Simulation summary

Compound; Symmetry; System; Theory; Remark; Result
amorphous In-Ga-Zn oxide (In:Ga:Zn = 1:3:6); -; "O atom (neighbours Ga at 1.90 Å (which has 3 O), Ga at 1.90 Å (4 O), Zn at 2.01 Å (4 O); 2.37 Å from the defect) at an O vacancy (charge 0; the missing O was bonded to 1 Ga and 3 Zn; nearest metals Zn at 2.1 Å, Zn at 2.1 Å, Zn at 2.5 Å, Ga at 2.6 Å and Ga at 3.1 Å), 1 eV broadening, energy scale calibrated to ZnO's measured peak"; r2SCAN with a full core hole; "such values missed their lab check; a learned potential made the glass"; "onset of the O K-edge absorption (where the cross-section reaches 0.25 Mb) 532.36 eV; centroid of the O K-edge absorption (over 528 to 548 eV) 538.46 eV; peak energy of the O K-edge absorption (1st of 2 peaks) 535.2 eV; peak energy of the O K-edge absorption (2nd of 2 peaks) 544.0 eV"
Al; Fm-3m; (111) cleavage with Au replacing Al atoms at the fracture plane, 3.63 Au per nm² or 1 per 4 primitive cells of the plane, neutral cell, cut between atomic planes 2.30 Å apart; DFT-r2SCAN; -; "rigid separation energy (at a rigid opening of 0.25 Å) 0.156 J/m²; rigid separation energy (at a rigid opening of 0.45 Å) 0.396 J/m²; rigid separation energy (at a rigid opening of 0.65 Å) 0.645 J/m²; rigid separation energy (at a rigid opening of 0.9 Å) 0.911 J/m²; rigid separation energy (at a rigid opening of 1.4 Å) 1.272 J/m²; rigid separation energy (at a rigid opening of 2.2 Å) 1.553 J/m²"